formula, symmetry, system, functional, ΔE_sub [eV]
Mg2SiO4, "P-3m1, #164", "iron substitutional on silicon (FeSi), sublattice concentration 1/6", PBEsol, 6.24
MnCoGa2, I4/mmm, "Sn substituting for Ga, 1 in 16", PBEsol, 0.98
Hf5S2Se6Te2, P3m1, "As substituting for Te (site 1 of 2), 1 in 6", r2SCAN+D3(BJ), 1.08
Pt2Ge, "P31m, #157", "gold substitutional on platinum (AuPt) (11-fold site), sublattice concentration 1/18", r2SCAN+rVV10, 0.46